Calculated properties

HISS gives Pt2Si (I4/mmm) (+1.8% shear strain between [110] and [001]) (remark: without LO-TO splitting) a highest zone-center phonon frequency of 345 cm-1.
DFT-PBEsol gives Br5 Cd1 Cl1 Rb1 Y1 (P1) (-1% uniaxial strain parallel to [001]) (remark: without LO-TO splitting) a highest zone-center phonon frequency of 248 cm-1.
RPA@r²SCAN gives ZnPbTe2 (P-4m2) (remark: doubtful: the cell and its end members may not have kept one structure) an energy of mixing from ZnTe and PbTe in the F-43m structure of 61.95 meV/atom.
r²SCAN+SOC predicts that Ag4 B1 Cu2 Sc2 (I4/mmm) has a density of states within about 0.2 eV of the Fermi level of 0.701 states/eV per atom.
PBE0 predicts that Ag1 Cl3 Na2 (Immm) (+2% biaxial strain parallel to (001), zero out-of-plane strain) has a computed band gap of 4.69 eV.
DFT-HSE06 predicts that NbSe (P63/mmc) has a computed band gap of 0.00 eV.
DFT-r2SCAN gives K2 O8 S1 Se1 (P1) a mean electron effective mass of 2.59 m_e.
LMBJ predicts that Cd1 O8 Sn2 Zn3 (R-3m) has a computed smallest direct gap of 2.362 eV.